{"formula": "ZrTeSe4", "sg": "C2/m", "xc": "rVV10", "E_form [eV per atom]": -0.63}
{"formula": "AlGa3P3As", "sg": "R3m", "xc": "DFT (PBEsol)", "E_form [eV per atom]": -0.41}
{"formula": "GeSn2S5Se", "sg": "P3m1", "xc": "HSE06+D3(BJ)", "E_form [eV per atom]": -0.48}
{"formula": "AgCu2Al", "sg": "Pmm2", "xc": "optB88-vdW", "E_form [eV per atom]": -0.06}
{"formula": "BaTa2O6", "sg": "P-31m", "xc": "DFT (PBEsol)", "E_form [eV per atom]": -3.09}
{"formula": "Ca2TiPtO6", "sg": "I4/m", "xc": "DFT (PBEsol)", "E_form [eV per atom]": -2.41}
{"formula": "NaBeAs", "sg": "P4/nmm", "xc": "hybrid DFT (HSE06)", "E_form [eV per atom]": -0.48}
{"formula": "TaNbZnNi", "sg": "P4mm", "xc": "DFT (PBEsol)", "E_form [eV per atom]": -0.12}
{"formula": "PbZn3TeS3", "sg": "Pm", "xc": "r2SCAN+SOC", "E_form [eV per atom]": -0.66}
{"formula": "AuNiO2", "sg": "R-3m", "xc": "DFT (PBEsol)", "E_form [eV per atom]": -0.60}
{"formula": "InAlGaP3", "sg": "Cc", "xc": "DFT (PBEsol)", "E_form [eV per atom]": -0.39}
{"formula": "RbCsPtF6", "sg": "P312", "xc": "SevenNet-0 (machine-learned potential)", "E_form [eV per atom]": -2.06}
{"formula": "Na2InGaTe4", "sg": "I-4", "xc": "DFT (PBEsol)", "E_form [eV per atom]": -0.53}
{"formula": "Ti4GaSi", "sg": "I422", "xc": "vdW-DF-cx", "remark": "doubtful: it includes the strain energy of another functional's geometry", "E_form [eV per atom]": -0.51}
{"formula": "Li2GeSe3", "sg": "Imm2", "xc": "DFT (PBEsol)", "E_form [eV per atom]": -0.75}
{"formula": "Nb2Ru", "sg": "P4/mmm", "xc": "optB86b-vdW", "E_form [eV per atom]": -0.18}
{"formula": "CaYPt4In2", "sg": "P-6m2", "xc": "DFT (PBEsol)", "E_form [eV per atom]": -0.83}
{"formula": "SiSSe", "sg": "P21/c", "xc": "DFT (LDA)", "E_form [eV per atom]": -0.55}
{"formula": "CsYIn2Cl6", "sg": "R3", "xc": "hybrid DFT (HSE06)", "E_form [eV per atom]": -1.80}
{"formula": "Ca2Co3Zn", "sg": "R-3m", "xc": "MACE-MPA-0 (machine-learned potential)", "E_form [eV per atom]": 0.03}
{"formula": "HfIn2Al", "sg": "I-4m2", "xc": "optB88-vdW", "E_form [eV per atom]": -0.11}
{"formula": "Ca2AsPS6", "sg": "R3", "xc": "PET-OMAD-S+D3(BJ) (machine-learned potential)", "E_form [eV per atom]": -1.05}
{"formula": "Hg4SSeTe2", "sg": "R3m", "xc": "hybrid DFT (HSE06)", "E_form [eV per atom]": -0.25}
{"formula": "InGaPBi", "sg": "P3m1", "xc": "SevenNet-l3i5 (machine-learned potential)", "E_form [eV per atom]": -0.09}